When As incorporated on the P sublattice (next to 2 Mo and 4 W) in orthorhombic Mo2WTaP4 (space group Pmm2, orthorhombic) ((001) biaxial strain ε∥ = -0.8% (ordered-cell indexing), 6.25% As) is calculated with PBE, the density of states within about 0.4 eV of the Fermi energy is 0.381 states/eV per atom.
When the (10-10) surface of NiAs-type VP (space group P63/mmc) (13.6 Å film) is calculated with LDA (VWN), the density of states within about 0.2 eV of the Fermi energy is 0.858 states/eV per atom.